First-principles data

crystal; functional; calculated band gap [eV]
kaliochalcite (KH3Cu2S2O10); revTPSS; 0.7